IrBaGe (No. 198) was studied in PET-MAD-S 1.6 (machine-learned potential), where its enthalpy of formation equals -0.75 eV per atom. Within PET-MAD-S 1.6 (machine-learned potential), AgRbF2 (No. 166) is found to have an enthalpy of formation of -1.99 eV per atom. Within r²SCAN, Ga3In3PAs5 (No. 1) is found to have an enthalpy of formation of -0.40 eV per atom. Ag2Ta2Se5S (Cm) was studied in LDA (remark: doubtful: it includes the strain energy of another functional's geometry), where its enthalpy of formation equals -0.55 eV per atom. Within r²SCAN, Rh2Sn (Pnma) is found to have an enthalpy of formation of -0.37 eV per atom. ordered Sc0.6Ga0.4N (No. 71) was studied in MACE-MPA-0 (machine-learned potential), where its enthalpy of formation equals -1.13 eV per atom. FeNaO6I (No. 149) was studied in HSE06 (remark: doubtful: it includes the strain energy of another functional's geometry), where its enthalpy of formation equals -0.88 eV per atom. ZnRu2Y3 (No. 123) was studied in PET-OMat-S (machine-learned potential), where its enthalpy of formation equals -0.36 eV per atom. Within r²SCAN, ordered Ni3Cu2Al0.5Ga0.5 (No. 12) (remark: doubtful: it includes the strain energy of another functional's geometry) is found to have an enthalpy of formation of -0.19 eV per atom. Within PBEsol, CaRuPb2O6 (P21/c) (remark: doubtful) is found to have an enthalpy of formation of -1.54 eV per atom. Within PBEsol, Sn4Pd2La3 (No. 12) is found to have an enthalpy of formation of -0.87 eV per atom. Within MS-PBEl, Ru2ZrGe2 (No. 139) is found to have an enthalpy of formation of -0.53 eV per atom. Within PBEsol, Pt2FeZr5 (No. 55) is found to have an enthalpy of formation of -0.60 eV per atom. Within PET-OMAD-S (machine-learned potential), ordered Mg0.2Cd0.4Hg0.4Te (No. 44) is found to have an enthalpy of formation of -0.37 eV per atom. Within HSE06, Al2Au7Mg (No. 139) (remark: doubtful: it includes the strain energy of another functional's geometry) is found to have an enthalpy of formation of -0.33 eV per atom. Within PET-OMat-S (machine-learned potential), ordered Ga0.4Al0.1In0.5P0.4Sb0.6 (No. 8) is found to have an enthalpy of formation of -0.17 eV per atom. Within r²SCAN, InLiCa10 (No. 2) is found to have an enthalpy of formation of -0.09 eV per atom. Within PET-OMat-S (machine-learned potential), GaPtSc (No. 189) is found to have an enthalpy of formation of -1.07 eV per atom. Within HSE06, ordered Cs0.5Rb0.5CdSb0.75As0.25 (No. 107) is found to have an enthalpy of formation of -0.47 eV per atom. Within MACE-MPA-0 (machine-learned potential), NiCo8Fe2Mn (No. 35) is found to have an enthalpy of formation of 0.02 eV per atom. Within HSE06, BiLa7Sb2N2 (No. 139) is found to have an enthalpy of formation of -1.18 eV per atom. Within PET-OMat-S (machine-learned potential), GaZnNi2Sc4 (No. 166) is found to have an enthalpy of formation of -0.48 eV per atom. Within HSE06, Al6CuNiPt2 (No. 156) (remark: doubtful: it includes the strain energy of another functional's geometry) is found to have an enthalpy of formation of -0.82 eV per atom. AgPt (No. 164) was studied in r²SCAN, where its enthalpy of formation equals -0.01 eV per atom.